Computed values

crystal, symmetry, system, theory, remark, "E_em for electron capture at q = 0 (vertical, if radiative) [eV]", E_abs for electron photoemission to the conduction band from q = -1 (vertical) [eV]
monoclinic hafnium oxide, P2_1/c, "carbon–lanthanum complex (C(O)–La(Hf)), O site surrounded by 4 Hf atoms averaging 2.20 Å away, m_tot(q = 0) = 1 μB, m_tot(q = -1) = 0 μB", DFT-HSE06, such energies were too low in their lab check, 1.36, 3.63